bare Si(100), with buckled dimers (p(2×2)), surface Si atom (bonded to 3 Si, and to C of the adsorbate; 0.2 Å below the adsorbate-free surface's top heavy atom) beside reacted AlMeCl2 (split into AlCl2 (on Si) and CH3 (on Si)), coverage 0.85 per nm² by r2SCAN ΔSCF on r2SCAN+rVV10 geometries (remark: its lab check passed, but had no case like this; other products may be lower) → Si 2p3/2 core ionization energy (relative to the vacuum level of the surface with no adsorbate, calibrated using one experimental peak) 104.47 eV, silicon 2p3/2 core-electron binding energy shift (ΔCEBE) from the same level in the substrate 0.23 eV, Si 2p3/2 CLS in the initial-state approximation, relative to the substrate peak 0.00 eV, ΔBE_final(Si 2p3/2) vs. substrate peak 0.23 eV